DFT-PBEsol run on Zr2S (P63/mmc), neutral S vacancy, 24-atom cell, S-rich finished: ΔE_f = 4.42 eV
r2SCAN+rVV10 run on MgZnGe3O8 (Cm, monoclinic), neutral H interstitial, 26-atom supercell, referenced to the pure elements finished: ΔE_f = 2.07 eV
PET-MAD-S 1.6 (machine-learned potential) run on ZrSnS4, neutral Sn-on-Zr antisite defect in a sheet, 36-atom supercell, referenced to the pure elements finished: ΔE_f = 4.03 eV
DFT-PBEsol run on Ca3Au4Sn (R-3m, rhombohedral), neutral missing Ca atom (14-fold site), 32-atom supercell, referenced to the pure elements finished: ΔE_f = 2.14 eV
DFT-PBEsol run on Y2ScZn (P4mm, tetragonal), neutral C interstitial, 32-atom supercell, referenced to the pure elements finished: ΔE_f = -0.99 eV
DFT (r2SCAN) run on Pd5CuGa6 (C2/m, monoclinic), neutral missing Pd atom (site 2 of 3), 36-atom supercell, referenced to the pure elements finished: ΔE_f = 0.89 eV
vdW-DF3-opt1 run on YGa6 (P4/nbm), neutral Y-on-Ga antisite (5-fold site), 28-atom cell, Ga-rich (remark: doubtful: it includes the strain energy of another functional's geometry) finished: ΔE_f = 3.47 eV
SCAN run on MnCr2Se4 (Fd-3m, cubic), neutral O interstitial, 28-atom supercell, referenced to the pure elements (remark: doubtful: it includes the strain energy of another functional's geometry) finished: ΔE_f = -0.60 eV
DFT (LDA) run on HfZrPd4In2 (P-6m2), neutral In-on-Pd antisite (next to 3 Hf, 3 In, 4 Pd and 1 Zr), 32-atom cell, from the pure elements (remark: doubtful: it includes the strain energy of another functional's geometry) finished: ΔE_f = 0.71 eV
hybrid DFT (HSE06) run on VNiGa (I4mm, tetragonal), neutral missing Ni atom, 27-atom supercell, referenced to the pure elements (remark: doubtful: it includes the strain energy of another functional's geometry) finished: ΔE_f = 1.30 eV
r2SCAN+rVV10 run on AlVO4 (Pnc2, orthorhombic), neutral Al-on-vanadium antisite defect, 24-atom supercell, referenced to the pure elements (remark: doubtful: it includes the strain energy of another functional's geometry) finished: ΔE_f = 2.34 eV
rev-vdW-DF2 run on Zr3NbAl12 (P4mm, tetragonal), neutral missing Zr atom (site 1 of 3), 64-atom supercell, referenced to the pure elements (remark: doubtful: it includes the strain energy of another functional's geometry) finished: ΔE_f = 2.52 eV
r2SCAN+rVV10 run on RaMnTeO6 (P312, trigonal), neutral Xe interstitial, 27-atom supercell, referenced to the pure elements (remark: doubtful: it includes the strain energy of another functional's geometry) finished: ΔE_f = 4.24 eV
r2SCAN+D3(BJ) run on Li2AgBiCl6 (R3), neutral Li interstitial, 30-atom cell, from the pure elements (remark: doubtful: it includes the strain energy of another functional's geometry) finished: ΔE_f = -1.19 eV
DFT (r2SCAN) run on Cs3RbK2Bi2 (P3m1, trigonal), neutral F interstitial, 32-atom supercell, referenced to the pure elements (remark: doubtful) finished: ΔE_f = -4.72 eV
rVV10 run on Sn2GeS3Se3 (P3m1), neutral Ge-on-Sn antisite (site 2 of 2), 36-atom cell, from the pure elements finished: ΔE_f = 0.72 eV
DFT (LDA) run on Y2GaSi2 (P4/mbm, tetragonal), neutral Y-on-Ga antisite defect, 30-atom supercell, referenced to the pure elements (remark: doubtful: it includes the strain energy of another functional's geometry) finished: ΔE_f = -0.17 eV
hybrid DFT (HSE06) run on Mg2AgF5 (Cmcm), neutral F vacancy (site 3 of 3), 48-atom cell, from the pure elements finished: ΔE_f = 5.08 eV
DFT (r2SCAN) run on In5GaP4Sb2 (Cm, monoclinic), neutral Sb-on-In antisite defect (site 3 of 5), 36-atom supercell, referenced to the pure elements finished: ΔE_f = 2.04 eV
DFT-PBEsol run on Sr3In8Sn3 (C2/m, monoclinic), neutral missing Sn atom (12-fold site), 28-atom supercell, referenced to the pure elements finished: ΔE_f = 0.66 eV
DFT-PBEsol run on Hf3Zr3TiN8 (R-3m, rhombohedral), neutral Zr-on-Hf antisite defect, 30-atom supercell, referenced to the pure elements finished: ΔE_f = 0.04 eV
DFT-PBEsol run on MgSn3 (I4/mmm, tetragonal), neutral missing Mg atom, supercell size: 32 atoms, chemical potential limit: Mg-rich (remark: doubtful) finished: ΔE_f = 0.61 eV
DFT (r2SCAN) run on Sc9Al3N2 (P-3m1, trigonal), neutral missing Sc atom (13-fold site), 28-atom supercell, referenced to the pure elements finished: ΔE_f = 2.08 eV
DFT (r2SCAN) run on ScPtPdZn (I-4m2, tetragonal), neutral Pd-on-Sc antisite defect, 32-atom supercell, referenced to the pure elements finished: ΔE_f = 1.64 eV
PET-MAD-S 1.6 (machine-learned potential) run on ZrNb4VN6 (R3), neutral N vacancy (site 1 of 2), 48-atom cell, from the pure elements finished: ΔE_f = 2.23 eV
DFT-PBEsol run on Zn5SSe2Te2 (Cm), neutral Zn vacancy (next to 1 Se and 3 Te), 30-atom cell, from the pure elements finished: ΔE_f = 2.28 eV
hybrid DFT (HSE06) run on Au4Zn3In (P4/mmm, tetragonal), neutral Zn-on-Au antisite defect, 32-atom supercell, referenced to the pure elements (remark: doubtful: it includes the strain energy of another functional's geometry) finished: ΔE_f = 0.55 eV
DFT (r2SCAN) run on Al7P4Sb3 (R3), neutral P-on-Sb antisite, 42-atom cell, from the pure elements finished: ΔE_f = -0.86 eV
hybrid DFT (HSE06) run on Y2Zn6Ge3 (P31m), neutral Ge vacancy, 33-atom cell, from the pure elements (remark: doubtful: it includes the strain energy of another functional's geometry) finished: ΔE_f = 1.54 eV
PET-OMat-S (machine-learned potential) run on GaAl6P7 (R3, rhombohedral), neutral missing Al atom (site 2 of 2), 28-atom supercell, referenced to the pure elements finished: ΔE_f = 5.17 eV
OFR2 run on WMo2SnS8 (P3m1, trigonal), neutral missing Mo atom (site 2 of 2), 36-atom supercell, referenced to the pure elements (remark: doubtful: it includes the strain energy of another functional's geometry) finished: ΔE_f = 5.46 eV
hybrid DFT (HSE06) run on Sc2BiTe (R-3m, rhombohedral), neutral missing Bi atom, 28-atom supercell, referenced to the pure elements (remark: doubtful: it includes the strain energy of another functional's geometry) finished: ΔE_f = 3.17 eV